Calculated properties

| Compound | System | Theory | Remark | ⁷¹Ga quadrupole coupling constant (C_Q) [MHz] |
|---|---|---|---|---|
| amorphous In-Ga-Zn-O (In:Ga:Zn = 1:2:1) | Ga atom (bonded to 5 O; to 4 O without the defect; 3.07 Å from the defect) at an O vacancy holding one H (charge +1; as H on metal; the missing O was bonded to 1 In and 2 Ga; nearest metals Ga at 1.8 Å, In at 2.3 Å, Zn at 2.8 Å, Zn at 2.8 Å and Zn at 3.1 Å) | LAK on r²SCAN geometries | such values missed their lab check; a learned potential made the glass | 18.7 |